Computed values

Task: estimate the HSEsol result for an isolated sheet of YFBr2 (Immm) (1 layer thick).
Answer: ionization potential 8.30 eV

Task: estimate the LAK result for the (11-20) surface of LiMgH3 (R-3) (9.9 Å film).
Answer: ionization potential 5.71 eV

Q: What does HSE06 hybrid DFT give for a (110)-oriented fluorite NpO2 surface (7.5 Å thick film)?
A: The ionization potential is 4.11 eV.

Task: estimate the WC result for a (100)-oriented BeCdSe2 surface (Pmn21) (5.8 Å thick film).
Answer: ionization potential 5.93 eV

Task: estimate the r²SCAN+rVV10 result for a (11-20)-oriented CaAlSiH surface (P3m1) (10.3 Å thick film).
Answer: ionization potential 4.42 eV

Task: estimate the HSE06 hybrid DFT result for a (10-10)-oriented ScAg2InO4 surface (P-3m1) (11.2 Å thick film).
Answer: ionization potential 6.07 eV

Q: What does DFT (PBEsol) give for a (11-20)-oriented wurtzite CdO surface (3.6 Å thick film)?
A: The ionization potential is 6.09 eV.

Task: estimate the TASK result for a (010)-oriented InAlBP3 surface (Imm2) (7.4 Å thick film).
Answer: ionization potential 4.75 eV

Q: What does vdW-DF-cx give for a (001)-oriented scheelite LiYF4 surface (5.3 Å thick film)?
A: The ionization potential is 8.66 eV.

Task: estimate the r2SCAN meta-GGA result for a (11-20)-oriented Y2LuScO6 surface (P-6m2) (7.2 Å thick film).
Answer: ionization potential 4.81 eV

Q: What does HSE06 hybrid DFT give for a (001)-oriented ordered Ga0.2Al0.8N surface (Immm) (21.7 Å thick film)?
A: The ionization potential is 5.24 eV.

Task: estimate the DFT-LDA result for a neutral Se-on-S antisite in a sheet of Pb3CdSSe3 (32-site supercell) (remark: doubtful).
Answer: ionization potential 4.91 eV